We ran r2SCAN+rVV10 on a Pca2_1 Hf0.5Zr0.5O2 (111) slab in vacuum (5 cation layers) (polar axis c, Hf and Zr in alternate planes, with 1 NH3 taken up on each face per 45 Å² cell) (remark: not checked against measurements; includes the effect of the field from its faces' net charge) and found that its surface excess stress per side of the slab, parallel to the 7.14 Å cell axis (negative if compressive) is 2.05 N/m, its surface excess stress per side of the slab, at right angles to the 7.14 Å cell axis (negative if compressive) is 1.47 N/m and its excess shear stress abs(σ12) per slab surface (axis 1 along the 7.14 Å lattice vector) is 0.45 N/m.

When an O atom (bonded to 4 In at 2.15 to 2.28 Å) in amorphous In2O3 (defect-free, quenched sample 4) is calculated with DFT (r2SCAN) (remark: such values missed their lab check; a learned potential made the glass), the ¹⁷O C_Q is 2.00 MHz and the electric field gradient asymmetry parameter is 0.46.

We ran DFT-PBEsol on a single Al adatom on 4H-SiC(0001), with one H on each top Si atom (unreacted with the surface) (remark: the same calculation in r2SCAN+rVV10 missed its lab check) and found that its Eb = E_slab + E_atom − E_slab+atom is 0.56 eV.

When the uncharged aqueous species [Ti(C4H4O6)(OH)2(H2O)2] (octahedral, singlet, ligand bound by 1 alcohol O and 1 carboxyl O, protonated at alcohol O and carboxyl O; ligand, in any protonation state: L-tartrate) is calculated with B3LYP-D4/C-PCM with 12 explicit outer waters, the mean bond length from Ti to the ligand's alcohol O is 1.863 Å, the average Ti–O(carboxyl) bond length is 2.180 Å, the ⟨r(Ti–OOH)⟩ is 1.819 Å, the average Ti–O distance to the coordinated water molecules is 2.162 Å, the number of H-bonds donated to outer-shell waters is 6 and the number of hydrogen bonds accepted from outer-sphere water molecules is 6.

When As substituting for Si at the (131) twin boundary in C54 TiSi2 (substituting for Si 1.5 Å from the boundary plane, one solute atom per 0.73 nm², with a the shortest axis and c the longest) is calculated with DFT (r2SCAN) (remark: not checked against measurements), the E_seg vs. substitutional solute in bulk TiSi2 (E_seg < 0: segregation favored) is 0.06 eV.

When the Ta_Pb defect in orthorhombic PbZrO3 (on the 4h site with 8 O neighbours at a mean 2.73 Å) is calculated with DD-RSH-CAM (remark: this charge state isn't settled), the closest tantalum–oxygen distance, charge state +3 is 1.93 Å, the distance of the Ta atom from the lattice site, charge +3 is 0.48 Å, the closest tantalum–oxygen distance, charge state +1 is 1.93 Å and the distance of the Ta atom from the lattice site, charge +1 is 1.46 Å.

When the gas-phase electron-impact dissociative ionization e + SiFClBrI → SiClBrI⁺ + F + 2e is calculated with B2GP-PLYP-D3(BJ)//ωB97X-D3(BJ) (remark: not checked against measurements), the thermodynamic threshold (T = 0 K) is 13.78 eV.

When the attack of HF2⁻ on SiF3-CH2SiH3 (a cluster representing SiC or SiCO) with Si–C cleavage in water (3 further explicit waters, etchant at 1 mol/L, associative path) is calculated with ωB97M-V/SMD//B3LYP-D4 (remark: this method missed its lab check), the ΔE_elec of the product complex vs. separated reactants is -152.7 kJ mol⁻¹.

We ran DFT (r2SCAN) on N_Se-Cl_Se in 2H-WSe2 (2H polytype, at the measured lattice, charge 0, atom: Cl with 3 W at 2.54 to 2.55 Å, 1 N at 2.76 Å and 6 Se at 3.27 to 3.28 Å, part of the defect) and found that its net Bader charge on Cl in the ground state is -0.55 e.

When C2H4* on W(110) is calculated with r2SCAN+rVV10//rev-vdW-DF2 (remark: the same calculation in rev-vdW-DF2 missed its lab check on binding energies), the Gibbs free energy change on adsorption (harmonic) at 200 °C and 10 Pa is -1.04 eV, the Gibbs free energy change on adsorption (harmonic) at 300 °C and 10 Pa is -0.78 eV and the Gibbs free energy change on adsorption (harmonic) at 400 °C and 10 Pa is -0.53 eV.

We ran r2SCAN+rVV10 on the 180° domain wall on the (11-20) plane in wurtzite GaN (the armchair inversion boundary, at -4% biaxial strain across the polar axis) (remark: not checked against measurements) and found that its domain wall energy is 503.4 mJ/m², its energy barrier for domain-wall motion by one step, per unit area is 446.3 mJ/m², its activationless field for motion of the whole domain wall at 0 K is 34 MV/cm and its polarisation change across the domain wall is 304.4 μC/cm2.

When an O atom (bonded to 1 In and 2 Ga; 3.98 Å from the defect) at interstitial H (charge -1; as a hydroxyl; nearest metals Ga at 2.4 Å, Ga at 2.5 Å, Ga at 2.5 Å, Ga at 2.8 Å and In at 2.9 Å) in amorphous In-Ga oxide (In:Ga = 1:1) is calculated with LAK on r2SCAN geometries (remark: such values missed their lab check; a learned potential made the glass; it may ionize in a larger cell; metals trap two of the electrons, and in HSE06 such forms are almost never as stable as charge +1; includes a lasting rearrangement of the glass), the ¹⁷O C_Q is 2.69 MHz.

When the gas-phase reaction [Cu(OMe)]2 → 2 Cu(OMe) is calculated with PBE0-D3(BJ) (remark: not checked against measurements), the enthalpy of dissociation at 298 K is 195.3 kJ mol⁻¹ and the ΔS(298 K, 1 bar) for the reaction is 155 J/(mol K).

We ran scalar-relativistic r2SCAN on an isolated K⁰–Co⁰ atom pair (lowest electronic state found, head-on collision, by centre-of-mass energy) (remark: not checked against measurements; r2SCAN's free Co atom has a configuration that isn't the lowest in CCSD(T)) and found that its distance of closest approach at 1 eV is 1.816 Å, its distance of closest approach at 3 eV is 1.630 Å, its distance of closest approach at 10 eV is 1.385 Å, its distance of closest approach at 30 eV is 1.155 Å and its distance of closest approach at 100 eV is 0.897 Å.

We ran transition-state theory on r2SCAN+rVV10 on the reaction O-H* + MoO2Cl2 → O-MoO2Cl* + HCl at a full inhibitor layer of 1,2-ethanedithiol (bound by ethanedithiol + OH* → C2H5S2* + H2O; 2.7 per nm²) on amorphous Al2O3 with 7.2 OH/nm² (1.11 nm² cell, gas at 10 Pa) (remark: not checked against measurements; one patch of a glass that a learned potential made; the slab has a lower form; with estimated vibrations) and found that its common logarithm of the net per-site reaction rate in s⁻¹ at 250 °C, competition from other reactions ignored is -7.3, its common logarithm of the net per-site reaction rate in s⁻¹ at 400 °C, competition from other reactions ignored is -6.0 and its common logarithm of the net per-site reaction rate in s⁻¹ at 550 °C, competition from other reactions ignored is -5.2.

We ran r2SCAN + T-matrix and Boltzmann transport on the Fe_Si defect in beta-Si3N4 (charge -2, 4 unpaired electrons, no free-carrier scattering, averaged over directions) (remark: this method missed its lab check on dopants that give free carriers; the defect's scattering is probably a little low; leaves out scattering by the defect's spin or reorientation; may not be converged in the phonon mesh; this method makes the pure crystal's conductivity far too high; a defect's relative effect may be much too large) and found that its threshold defect concentration (10% decrease in lattice thermal conductivity κ_lat, 300 K) is 2.2e+18 cm⁻³ and its threshold defect concentration (50% decrease in lattice thermal conductivity κ_lat, 300 K) is 3.4e+19 cm⁻³.

We ran scalar-relativistic LDA on an isolated P⁰–Bi⁰ atom pair (lowest electronic state found, relative to the separate atoms) (remark: not checked against measurements; lacks spin-orbit coupling, which matters here) and found that its E_int at R = 1 Å is 150.8 eV, its E_int at R = 1.1 Å is 98.42 eV, its E_int at R = 1.2 Å is 64.82 eV, its E_int at R = 1.3 Å is 42.34 eV, its E_int at R = 1.4 Å is 26.87 eV and its E_int at R = 1.5 Å is 16.11 eV.

When the gas-phase dissociation InMe3(SMe2) → InMe3 + Me2S is calculated with ωB97M-V//ωB97X-D3(BJ) (remark: not checked against measurements), the bond dissociation energy at 0 K is 0.55 eV.

When the reaction O-Sn(NMe2)3* + H2O → O-Sn(NMe2)2(OH)* + HNMe2 (co-reactant's ligand exchange; following O-H* + Sn(NMe2)4 → O-Sn(NMe2)3* + HNMe2; the grafted Sn is bonded to one O and one OH of the surface) on hydroxylated rutile SnO2(110), with 4.7 terminal OH and 4.7 bridging OH per nm² (1.29 nm² cell) is calculated with transition-state theory on RPBE//r2SCAN+rVV10 (remark: r2SCAN+rVV10 missed its lab check on barriers; a barrierless path may exist; a lower path may exist; sensitive to the slab's thickness), the log10 of the number of barrier crossings per second per free site from the gas at 1 Torr, 100 °C is -7.8, the log10 of the number of barrier crossings per second per free site from the gas at 1 Torr, 200 °C is -5.7, the log10 of the number of barrier crossings per second per free site from the gas at 1 Torr, 300 °C is -4.4, the log10 of the number of barrier crossings per second per free site from the gas at 1 Torr, 400 °C is -3.4, the log10 of the surface reaction rate constant in s⁻¹, starting from the adsorbed state, at 100 °C is 1.2 and the log10 of the surface reaction rate constant in s⁻¹, starting from the adsorbed state, at 200 °C is 3.7.

When the Re_Al defect in AlN (neutral) is calculated with DFT (r2SCAN), the d_Re–N (3 nearest N) is 2.00 Å, the stretching force constant between rhenium and each of its 3 nearest nitrogen atoms is 16.5 eV/Å², the 4th shortest Re–N interatomic distance is 2.24 Å and the spring constant along the line from rhenium to the 4th closest nitrogen atom is 5.6 eV/Å².

We ran LAK + Landauer transport on Ag substituting for Ru at the Σ3 (112)[1-10] symmetric tilt grain boundary in CsCl-type RuAl (1.15 solute atoms per nm²) (remark: the same calculation in r2SCAN missed its lab check on pure metals' clean boundaries; the solute hardly binds there; the solute's site lies off the boundary plane; may not be converged) and found that its added area-specific resistance vs. the undoped boundary is 0.034 fΩ m², its specific resistance is 0.731 fΩ m², its average reflection probability R is 49.9 % and its areal Landauer conductance is 0.6827 ×10¹⁵ S/m².

When Hf0.5Zr0.5O2 (polar orthorhombic Pca2₁) doped with Gd on 6.25% of the cation sublattice and charge-balanced by vacancies on 1.56% of O sites (clamped to the polar phase's (111) plane at 0% biaxial strain, in its own lowest orientation, one quasi-random Hf15Zr15Gd2O63 cell) is calculated with DFT (LDA) (remark: not checked against measurements; 4f levels left out), the computed Eg (counting any defect levels) is 3.33 eV.

We ran r2SCAN + Landauer transport on the Σ39 (752)[-111] symmetric tilt grain boundary in bcc Nb (remark: this method missed its lab check) and found that its specific resistance is 0.582 fΩ m², its average reflection probability R is 52.2 % and its areal Landauer conductance is 0.8969 ×10¹⁵ S/m².

We ran r2SCAN + transition-state theory with r2SCAN vibrations on Al vacancy in HfAl (Cmcm) (remark: this method missed its lab check on diffusion in compounds; a lower path may exist) and found that its log₁₀ of the defect's own diffusivity parallel to b (cm²/s, not multiplied by defect concentration) at 300 °C is -46.7.

When a metal with a share of the trapped electrons at an O vacancy holding one H (charge -1; with two electrons trapped on metals) in amorphous Ga2O3 is calculated with r2SCAN ΔSCF (remark: not checked against measurements; a learned potential made the glass; without the cell's charged background, about 0.2 eV higher per unit of positive charge; some sites include a lasting rearrangement of the glass; most sites are probably less stable than at charge +1), the average Ga 2p binding energy shift for 22 sites occupied by Ga, with respect to the Ga average in the defect-free film is -0.39 eV, the minimum Ga 2p core-level shift (CLS) across 22 Ga sites, referenced to the mean Ga binding energy in the defect-free film is -1.34 eV and the XPS binding-energy shift of Ga 2p from the gallium average in the defect-free film (highest value among 22 sites where the probed atom is Ga) is -0.02 eV.

We ran rev-vdW-DF2 on Ni on Rh(111) in pseudomorphic registry (remark: the same calculation in r2SCAN+rVV10 missed its lab check on wetting) and found that its layer 1 addition energy per atom, relative to the equilibrium bulk metal (negative: wets) is 0.11 eV, its ΔE per atom for adding monolayer 2 from unstrained bulk metal is 0.11 eV, its ΔE per atom for adding monolayer 3 from unstrained bulk metal is 0.18 eV, its change in surface energy on adding the first monolayer, relative to the bulk metal is 0.28 J m-2 and its energy per atom for the first ML to go subsurface, under the outermost substrate layer is -0.01 eV.

We ran ωB97X-D3(BJ) on gaseous SnH2(PH3)⁻ (doublet, in loosely held pieces, anion of: dihydrido(phosphine)tin) and found that its ZPE correction is 0.948 eV, its lowest harmonic vibrational frequency is 40 cm⁻¹ and its highest harmonic frequency ω_max is 2483 cm⁻¹.

We ran ωB97X-D3(BJ) on gaseous ZrCl2(NH2) (name: amidodichlorozirconium) and found that its Hirshfeld charge on Zr is 0.58 e, its charge on each chlorine atom by Hirshfeld partitioning is -0.23 e, its Hirshfeld charge of the amido ligand is -0.12 e, its Zr Hirshfeld spin population is 0.96, its Hirshfeld spin population per Cl atom is 0.02 and its Hirshfeld spin population of the amido group is 0.01.

When Cp adsorbed on Ni(111) is calculated with RPBE//rev-vdW-DF2 (remark: the same calculation in rev-vdW-DF2 missed its lab check), the ΔEf [CH4(g)/H2(g) reference] is 6.11 eV.

When gaseous CH2 (name: methylene) is calculated with binary-encounter-Bethe (BEB) theory on Hartree-Fock orbitals with an ωB97M-V threshold (remark: not checked against measurements), the total electron impact ionisation cross-section at 12 eV is 0.105 Å², the total electron impact ionisation cross-section at 15 eV is 0.401 Å², the total electron impact ionisation cross-section at 20 eV is 0.964 Å², the total electron impact ionisation cross-section at 30 eV is 1.86 Å², the total electron impact ionisation cross-section at 50 eV is 2.60 Å² and the total electron impact ionisation cross-section at 70 eV is 2.75 Å².

When the elementary step AlH(N(CH3)2)* → AlH* + N(CH3)2* over the Al/Sc-terminated Al3Sc(111) slab is calculated with optB88-vdW//rev-vdW-DF2 (remark: the same calculation in rev-vdW-DF2 missed its lab check), the transition-state energy relative to the adsorbed reactant is 1.29 eV.

When gaseous Hf(NEtMe)2 (name: bis(ethylmethylamido)hafnium) is calculated with ωB97X-D3(BJ), the Hf(center)–N(ligand) distance is 2.038 Å and the θ_N-Hf-N is 127 degrees.